First-principles data

LAK on r²SCAN geometries predicts that an O atom (bonded to 1 In and 3 Zn; 3.76 Å from the defect) at an O vacancy (charge 0; the missing O was bonded to 1 In and 3 Zn; nearest metals Zn at 1.7 Å, Zn at 1.9 Å, Zn at 2.0 Å, In at 2.6 Å and Zn at 3.1 Å) in a-In-Zn-O (cation ratio In:Zn = 1:5) (remark: such values missed their lab check; a learned potential made the glass; it may ionize in a larger cell) has a nuclear quadrupole coupling constant C_Q of ¹⁷O of -1.08 MHz.
ωB97X-D3(BJ) gives the transition state of the gas-phase protolysis Ru(CH3)Cp(CO)2 + CH3CH2OH → Ru(CH3CH2O)Cp(CO)2 + CH4 (S = 0 pathway) an imaginary frequency magnitude of 1029 cm-1, a d(Ru–H) of the additional bond between the reactants of 1.88 Å, a Ru–H Mayer BO (additional inter-reactant bond) of 0.18 and a Σq_Hirshfeld (atoms of reactant 1) of 0.20 e.